| formula | space group | case | theory | remark | result |
|---|---|---|---|---|---|
| KLiSe | P4/nmm, No. 129 | -0.8% [100] uniaxial strain | PBE+D4 | without LO-TO splitting | maximum zone-center phonon frequency (no LO-TO splitting) 372 cm-1 |
| NbWSi4 | C2/m | - | PBE | - | a 8.667 Å; cell length b 3.256 Å; unit-cell parameter c 6.517 Å; theoretical density 7.577 g/cm3; mean nearest-neighbor separation 2.652 Å; angle β between the conventional lattice vectors a and c 112.0 degrees |
| PbTiTe3 | - | 2D slab | LDA | - | calculated bandgap energy 0.0 eV |
| Ag2Al3 | P-3m1 | -4.5% uniaxial strain along [0001] | r2SCAN+D4 | - | density of states N(E) averaged over approximately E_F ± 0.2 eV 0.281 states/eV per atom |